Simulation summary

FrPaAs2 in R-3m, #166 was studied in r2SCAN+rVV10 shifted to the HSE06 gap, where its calculated offset of the absorption onset above the band gap equals 0.08 eV, its energy at which direct absorption first reaches 10 per micrometre equals 2.05 eV, its coefficient of direct absorption for 589 nm light equals 26 per μm and its ideal PCE at 0.5 μm absorber thickness (direct transitions only) equals 23.8 %.
SrLaAgSe3 in Pnma was studied in r2SCAN+rVV10 shifted to the HSE06 gap, where its calculated offset of the absorption onset above the band gap equals 0.14 eV, its energy at which direct absorption first reaches 10 per micrometre equals 3.19 eV, its coefficient of direct absorption for 589 nm light equals 0.00 per μm and its ideal PCE at 0.5 μm absorber thickness (direct transitions only) equals 13.8 %.
Within r2SCAN+rVV10 shifted to the HSE06 gap, UIBrF in R3m, #160 is found to have a calculated offset of the absorption onset above the band gap of 0.21 eV, an energy at which direct absorption first reaches 10 per micrometre of 2.59 eV, a coefficient of direct absorption for 589 nm light of 0.00 per μm and an ideal PCE at 0.5 μm absorber thickness (direct transitions only) of 13.5 %.
Sr3CoIrO6 in C2/c, #15 was studied in r2SCAN+U shifted to the HSE06 gap, where its calculated offset of the absorption onset above the band gap equals 0.09 eV, its energy at which direct absorption first reaches 10 per micrometre equals 1.92 eV, its coefficient of direct absorption for 589 nm light equals 16 per μm and its ideal PCE at 0.5 μm absorber thickness (direct transitions only) equals 16.5 %.
Within r2SCAN+rVV10 shifted to the HSE06 gap, ordered LiSn0.5Ge0.5Se2 in Cm, #8 is found to have a calculated offset of the absorption onset above the band gap of 0.17 eV, an energy at which direct absorption first reaches 10 per micrometre of 2.43 eV, a coefficient of direct absorption for 589 nm light of 0.00 per μm and an ideal PCE at 0.5 μm absorber thickness (direct transitions only) of 15.5 %.
Within r2SCAN shifted to the HSE06 gap, ordered LiCd0.5Zn0.5P in R3m, #160 is found to have a calculated offset of the absorption onset above the band gap of 0.06 eV, an energy at which direct absorption first reaches 10 per micrometre of 2.77 eV, a coefficient of direct absorption for 589 nm light of 3.1 per μm and an ideal PCE at 0.5 μm absorber thickness (direct transitions only) of 24.4 %.
Within r2SCAN shifted to the HSE06 gap, ScIn3S6 in P2_1/m, #11 is found to have a calculated offset of the absorption onset above the band gap of 0.24 eV, an energy at which direct absorption first reaches 10 per micrometre of 2.87 eV, a coefficient of direct absorption for 589 nm light of 0.00 per μm and an ideal PCE at 0.5 μm absorber thickness (direct transitions only) of 14.2 %.
KTlIrF6 in P-31c, #163 was studied in r2SCAN shifted to the HSE06 gap, where its calculated offset of the absorption onset above the band gap equals 0.04 eV, its energy at which direct absorption first reaches 10 per micrometre equals 4.24 eV, its coefficient of direct absorption for 589 nm light equals 2.1 per μm and its ideal PCE at 0.5 μm absorber thickness (direct transitions only) equals 7.4 %.
Within r2SCAN+U shifted to the HSE06 gap, Fe3Cr2V(PO4)6 in P1, #1 is found to have a calculated offset of the absorption onset above the band gap of 0.03 eV, an energy at which direct absorption first reaches 10 per micrometre of 4.44 eV, a coefficient of direct absorption for 589 nm light of 0.00 per μm and an ideal PCE at 0.5 μm absorber thickness (direct transitions only) of 8.6 %.
Within r2SCAN+rVV10 shifted to the HSE06 gap, Rb2HfTeS2 in Cmcm, #63 is found to have a calculated offset of the absorption onset above the band gap of 0.50 eV, an energy at which direct absorption first reaches 10 per micrometre of 2.92 eV, a coefficient of direct absorption for 589 nm light of 0.00 per μm and an ideal PCE at 0.5 μm absorber thickness (direct transitions only) of 8.9 %.
Within r2SCAN+U shifted to the HSE06 gap, IrV3O9 in C2/c, #15 is found to have a calculated offset of the absorption onset above the band gap of 0.11 eV, an energy at which direct absorption first reaches 10 per micrometre of 1.97 eV, a coefficient of direct absorption for 589 nm light of 8.6 per μm and an ideal PCE at 0.5 μm absorber thickness (direct transitions only) of 25.9 %.
RbLaHgSe3 in Cmcm was studied in r2SCAN+rVV10 shifted to the HSE06 gap, where its calculated offset of the absorption onset above the band gap equals 0.05 eV, its energy at which direct absorption first reaches 10 per micrometre equals 3.30 eV, its coefficient of direct absorption for 589 nm light equals 0.00 per μm and its ideal PCE at 0.5 μm absorber thickness (direct transitions only) equals 16.0 %.
Ba3U2NpO9 in C2/m, #12 was studied in r2SCAN+U shifted to the HSE06 gap, where its calculated offset of the absorption onset above the band gap equals 0.18 eV, its energy at which direct absorption first reaches 10 per micrometre equals 3.66 eV, its coefficient of direct absorption for 589 nm light equals 0.00 per μm and its ideal PCE at 0.5 μm absorber thickness (direct transitions only) equals 13.8 %.
Fe4OF7 in Cm, #8 was studied in r2SCAN+U shifted to the HSE06 gap, where its calculated offset of the absorption onset above the band gap equals 1.24 eV, its energy at which direct absorption first reaches 10 per micrometre equals 3.21 eV, its coefficient of direct absorption for 589 nm light equals 0.00 per μm and its ideal PCE at 0.5 μm absorber thickness (direct transitions only) equals 1.9 %.
Cs2CeS2Cl2 in I4/mmm, #139 was studied in r2SCAN+rVV10 shifted to the HSE06 gap, where its calculated offset of the absorption onset above the band gap equals 0.13 eV, its energy at which direct absorption first reaches 10 per micrometre equals 2.71 eV, its coefficient of direct absorption for 589 nm light equals 4.7 per μm and its ideal PCE at 0.5 μm absorber thickness (direct transitions only) equals 29.4 %.
Within r2SCAN+U shifted to the HSE06 gap, Co3AsO8 in C2/m, #12 is found to have a calculated offset of the absorption onset above the band gap of 0.06 eV, an energy at which direct absorption first reaches 10 per micrometre of 2.99 eV, a coefficient of direct absorption for 589 nm light of 0.00 per μm and an ideal PCE at 0.5 μm absorber thickness (direct transitions only) of 9.3 %.
Within r2SCAN+rVV10 shifted to the HSE06 gap, Rb2BiInTe4 in I-42m, #121 is found to have a calculated offset of the absorption onset above the band gap of 0.71 eV, an energy at which direct absorption first reaches 10 per micrometre of 1.87 eV, a coefficient of direct absorption for 589 nm light of 24 per μm and an ideal PCE at 0.5 μm absorber thickness (direct transitions only) of 14.1 %.
Nd2US5 in Pnma was studied in r2SCAN shifted to the HSE06 gap (remark: 4f levels left out), where its calculated offset of the absorption onset above the band gap equals 0.17 eV, its energy at which direct absorption first reaches 10 per micrometre equals 3.43 eV, its coefficient of direct absorption for 589 nm light equals 2.0 per μm and its ideal PCE at 0.5 μm absorber thickness (direct transitions only) equals 26.1 %.
AgCrTiS4 in P2/m was studied in r2SCAN shifted to the HSE06 gap, where its calculated offset of the absorption onset above the band gap equals 0.01 eV, its energy at which direct absorption first reaches 10 per micrometre equals 1.45 eV, its coefficient of direct absorption for 589 nm light equals 32 per μm and its ideal PCE at 0.5 μm absorber thickness (direct transitions only) equals 30.9 %.
Within r2SCAN+rVV10 shifted to the HSE06 gap, KAsS3 in P2_1, #4 is found to have a calculated offset of the absorption onset above the band gap of 0.07 eV, an energy at which direct absorption first reaches 10 per micrometre of 3.14 eV, a coefficient of direct absorption for 589 nm light of 0.00 per μm and an ideal PCE at 0.5 μm absorber thickness (direct transitions only) of 7.8 %.
Within r2SCAN+rVV10 shifted to the HSE06 gap, PbO in Cmce is found to have a calculated offset of the absorption onset above the band gap of 0.25 eV, an energy at which direct absorption first reaches 10 per micrometre of 3.14 eV, a coefficient of direct absorption for 589 nm light of 0.00 per μm and an ideal PCE at 0.5 μm absorber thickness (direct transitions only) of 6.3 %.
Within r2SCAN+rVV10 shifted to the HSE06 gap, ZrGeTe4 in Cmc21 is found to have a calculated offset of the absorption onset above the band gap of 0.36 eV, an energy at which direct absorption first reaches 10 per micrometre of 1.55 eV, a coefficient of direct absorption for 589 nm light of 20 per μm and an ideal PCE at 0.5 μm absorber thickness (direct transitions only) of 19.5 %.
KLaUS4 in Imma, #74 was studied in r2SCAN+rVV10 shifted to the HSE06 gap, where its calculated offset of the absorption onset above the band gap equals 0.25 eV, its energy at which direct absorption first reaches 10 per micrometre equals 2.85 eV, its coefficient of direct absorption for 589 nm light equals 0.00 per μm and its ideal PCE at 0.5 μm absorber thickness (direct transitions only) equals 7.9 %.
Within r2SCAN+rVV10 shifted to the HSE06 gap, AgBi2Cl8 in P-1, #2 is found to have a calculated offset of the absorption onset above the band gap of 0.02 eV, an energy at which direct absorption first reaches 10 per micrometre of 1.70 eV, a coefficient of direct absorption for 589 nm light of 0.0092 per μm and an ideal PCE at 0.5 μm absorber thickness (direct transitions only) of 16.2 %.
Within r2SCAN+U shifted to the HSE06 gap, Mg2Co3O8 in P6_3mc, #186 is found to have a calculated offset of the absorption onset above the band gap of 0.00 eV, an energy at which direct absorption first reaches 10 per micrometre of 2.54 eV, a coefficient of direct absorption for 589 nm light of 0.00 per μm and an ideal PCE at 0.5 μm absorber thickness (direct transitions only) of 16.3 %.
Ba2ZnBiAs in P2_1/m, #11 was studied in r2SCAN shifted to the HSE06 gap + SOC, where its calculated offset of the absorption onset above the band gap equals 0.23 eV, its energy at which direct absorption first reaches 10 per micrometre equals 1.38 eV, its coefficient of direct absorption for 589 nm light equals 29 per μm and its ideal PCE at 0.5 μm absorber thickness (direct transitions only) equals 16.6 %.
Within r2SCAN shifted to the HSE06 gap + SOC, Li2PbGeSe4 in I-42m, #121 is found to have a calculated offset of the absorption onset above the band gap of 0.18 eV, an energy at which direct absorption first reaches 10 per micrometre of 2.30 eV, a coefficient of direct absorption for 589 nm light of 6.5 per μm and an ideal PCE at 0.5 μm absorber thickness (direct transitions only) of 23.8 %.
RbLiPbS2 in C2/m was studied in r2SCAN+rVV10 shifted to the HSE06 gap, where its calculated offset of the absorption onset above the band gap equals 0.12 eV, its energy at which direct absorption first reaches 10 per micrometre equals 3.46 eV, its coefficient of direct absorption for 589 nm light equals 0.00 per μm and its ideal PCE at 0.5 μm absorber thickness (direct transitions only) equals 9.2 %.
LaY3Se6 in P2_1/m, #11 was studied in r2SCAN+rVV10 shifted to the HSE06 gap, where its calculated offset of the absorption onset above the band gap equals 0.69 eV, its energy at which direct absorption first reaches 10 per micrometre equals 3.20 eV, its coefficient of direct absorption for 589 nm light equals 0.96 per μm and its ideal PCE at 0.5 μm absorber thickness (direct transitions only) equals 13.2 %.
Ba2CaSnS4 in P2/m was studied in r2SCAN+rVV10 shifted to the HSE06 gap, where its calculated offset of the absorption onset above the band gap equals 0.58 eV, its energy at which direct absorption first reaches 10 per micrometre equals 3.22 eV, its coefficient of direct absorption for 589 nm light equals 0.00 per μm and its ideal PCE at 0.5 μm absorber thickness (direct transitions only) equals 7.2 %.
HgNpSnBr6 in P312, #149 was studied in r2SCAN+rVV10 shifted to the HSE06 gap, where its calculated offset of the absorption onset above the band gap equals 0.10 eV, its energy at which direct absorption first reaches 10 per micrometre equals 1.39 eV, its coefficient of direct absorption for 589 nm light equals 6.5 per μm and its ideal PCE at 0.5 μm absorber thickness (direct transitions only) equals 24.1 %.
Within r2SCAN shifted to the HSE06 gap + SOC, CdAt2 in P-3m1, #164 is found to have a calculated offset of the absorption onset above the band gap of 0.25 eV, an energy at which direct absorption first reaches 10 per micrometre of 2.35 eV, a coefficient of direct absorption for 589 nm light of 4.7 per μm and an ideal PCE at 0.5 μm absorber thickness (direct transitions only) of 24.6 %.